Sr3Al2SnO9 (P-3m1, no. 164) by PBEsol+D3(BJ) (remark: doubtful: the average over energy may be far from the value at the Fermi level itself, and can even change the other way) => density of electronic states g(E) within roughly 0.4 eV on either side of the Fermi level 0.577 states/eV per atom
rutile-type RuO2 by HISS => density of electronic states g(E) within roughly 0.4 eV on either side of the Fermi level 0.093 states/eV per atom
Ba2SrIn (P4mm, no. 99) by r²SCAN => density of electronic states g(E) within roughly 0.4 eV on either side of the Fermi level 1.119 states/eV per atom
Hf2Ti2C3N (R-3m, no. 166) by r²SCAN => density of electronic states g(E) within roughly 0.4 eV on either side of the Fermi level 0.226 states/eV per atom